Simulation summary

| Formula | Space group | Case | Functional | Remark | Defect formation enthalpy ΔH_f [eV] |
|---|---|---|---|---|---|
| Ta4Cr3 | P6/mmm | neutral Ta vacancy (14-fold site), 28-atom cell, Cr-rich | WC | doubtful: it includes the strain energy of another functional's geometry | 3.5 |
| ScIn2AlN4 | P2/m | neutral In vacancy (site 1 of 2), 32-atom cell, from the pure elements | mBEEF | doubtful: it includes the strain energy of another functional's geometry | 3.1 |
| MnCoB2 | Pmc21, no. 26 | neutral Mn vacancy (V_Mn), 32-atom cell, from the pure elements | PET-OMat-S (machine-learned potential) | - | 1.9 |
| Y2HfIr3 | P4/mmm, no. 123 | neutral Ir vacancy (V_Ir) (12-fold site), 24-atom cell, from the pure elements | r2SCAN+SOC | doubtful: it includes the strain energy of another functional's geometry | 1.4 |